DFT results

[r²SCAN] Zn4Au3 (Immm): ratio of absorption cross-section to particle volume for a small sphere suspended in water at wavelengths of 400 to 700 nm = 15 μm²/μm³, ratio of absorption cross-section to particle volume for a small sphere suspended in water at wavelengths of 700 to 1350 nm = 1.6 μm²/μm³
[r²SCAN+rVV10] La4ZrAs5 (I4): reflectivity at 450 nm = 37 %, reflectivity at 550 nm = 38 %, reflectivity at 633 nm = 38 %, reflectivity at 650 nm = 38 %
[r²SCAN] Al8Si (I4/mmm): density of states at the Fermi level = 0.38 per eV per atom
[HSE06] PaAc2N4 (Pbam): maximum absolute site-projected moment within N spheres = 0.33 μB, maximum absolute site-projected moment within Pa spheres = 0.14 μB